DFT results

- chalcopyrite CuGaS₂ in I4̄2d, no. 122: r²SCAN electron-phonon coupling λ with 0.1 holes per atom in r2SCAN 0.20, logarithmic mean energy of the phonons that couple with 0.1 holes per atom in r2SCAN 16.0 meV, superconducting temperature by anisotropic theory with 0.1 holes per atom in r2SCAN 0.0 K, superconducting temperature with 0.1 holes per atom in r2SCAN 0.0 K
- AgIn3As2Te2 in P-4m2: r²SCAN electron-phonon coupling λ with 0.1 holes per atom in r2SCAN 0.18, logarithmic mean energy of the phonons that couple with 0.1 holes per atom in r2SCAN 6.9 meV, superconducting temperature by anisotropic theory with 0.1 holes per atom in r2SCAN 0.0 K, superconducting temperature with 0.1 holes per atom in r2SCAN 0.0 K
- ordered HgTe₀.₂₅S₀.₇₅ in Pmn2₁, no. 31: r²SCAN electron-phonon coupling λ with 0.1 holes per atom in r2SCAN 0.27, logarithmic mean energy of the phonons that couple with 0.1 holes per atom in r2SCAN 5.5 meV, superconducting temperature by anisotropic theory with 0.1 holes per atom in r2SCAN 0.0 K, superconducting temperature with 0.1 holes per atom in r2SCAN 0.0 K
- ZnGaPS in R3m, no. 160: r²SCAN electron-phonon coupling λ with 0.1 holes per atom in r2SCAN 0.32, logarithmic mean energy of the phonons that couple with 0.1 holes per atom in r2SCAN 18.3 meV, superconducting temperature by anisotropic theory with 0.1 holes per atom in r2SCAN 0.2 K, superconducting temperature with 0.1 holes per atom in r2SCAN 0.2 K
- ordered ZnSe₀.₅S₀.₅ in I4̄2d, no. 122: r²SCAN electron-phonon coupling λ with 0.1 holes per atom in r2SCAN 0.23, logarithmic mean energy of the phonons that couple with 0.1 holes per atom in r2SCAN 13.8 meV, superconducting temperature by anisotropic theory with 0.1 holes per atom in r2SCAN 0.0 K, superconducting temperature with 0.1 holes per atom in r2SCAN 0.0 K
- LiBeP in P4/nmm, no. 129: r²SCAN electron-phonon coupling λ with 0.1 holes per atom in r2SCAN 0.44, logarithmic mean energy of the phonons that couple with 0.1 holes per atom in r2SCAN 34.0 meV, superconducting temperature by anisotropic theory with 0.1 holes per atom in r2SCAN 2.3 K, superconducting temperature with 0.1 holes per atom in r2SCAN 2.3 K
- Ag₂InGaTe₄ in I4̄, no. 82: r²SCAN electron-phonon coupling λ with 0.1 holes per atom in r2SCAN 0.31, logarithmic mean energy of the phonons that couple with 0.1 holes per atom in r2SCAN 6.3 meV, superconducting temperature by anisotropic theory with 0.1 holes per atom in r2SCAN 0.0 K, superconducting temperature with 0.1 holes per atom in r2SCAN 0.0 K
- Cu₂GeTe₂Se in Cmc2₁, no. 36: r²SCAN electron-phonon coupling λ with 0.1 holes per atom in r2SCAN 0.24, logarithmic mean energy of the phonons that couple with 0.1 holes per atom in r2SCAN 9.3 meV, superconducting temperature by anisotropic theory with 0.1 holes per atom in r2SCAN 0.0 K, superconducting temperature with 0.1 holes per atom in r2SCAN 0.0 K